GaRbBr3 [R-3, no. 148] was studied in r²SCAN+rVV10, where its ΔEf equals -1.36 eV atom⁻¹. Within DFT-r2SCAN, OsScB2 [Pnma, no. 62] is found to have a ΔEf of -0.74 eV atom⁻¹. Within DFT-r2SCAN, Sr4NaB3N6 [Im-3m, no. 229] is found to have a ΔEf of -1.26 eV atom⁻¹. SnCdNa2S4 [I-42m, no. 121] was studied in DFT-r2SCAN, where its ΔEf equals -0.93 eV atom⁻¹. Al5PdMg3 [P-62m, no. 189] was studied in DFT-r2SCAN, where its ΔEf equals -0.22 eV atom⁻¹. Within DFT-r2SCAN, Be16UC9 [R-3m, no. 166] is found to have a ΔEf of -0.27 eV atom⁻¹. Cu3Li2KN2 [C2, no. 5] was studied in DFT-r2SCAN, where its ΔEf equals -0.15 eV atom⁻¹. ZrTiNi2H6 [Amm2] was studied in r²SCAN+rVV10, where its ΔEf equals -0.43 eV atom⁻¹. Within DFT-r2SCAN, AuPtSc2 [P4/mmm, no. 123] is found to have a ΔEf of -1.08 eV atom⁻¹. Within DFT-r2SCAN, LiSbSe2 [Cm, no. 8] is found to have a ΔEf of -0.71 eV atom⁻¹. Cs2TlInF6 [Fm-3m] was studied in DFT-r2SCAN, where its ΔEf equals -2.77 eV atom⁻¹. PdAg15H2 [I4/mmm] was studied in DFT-r2SCAN, where its ΔEf equals 0.03 eV atom⁻¹. YKI3 [P6322, no. 182] was studied in DFT-r2SCAN, where its ΔEf equals -1.52 eV atom⁻¹. Within DFT-r2SCAN, Tc4LaCaSi4 [Cmmm, no. 65] is found to have a ΔEf of -0.55 eV atom⁻¹. Al2C [Fm-3m] was studied in DFT-r2SCAN, where its ΔEf equals 0.95 eV atom⁻¹. Within DFT-r2SCAN, Rh2PtCaO6 [C2/m, no. 12] is found to have a ΔEf of -1.33 eV atom⁻¹.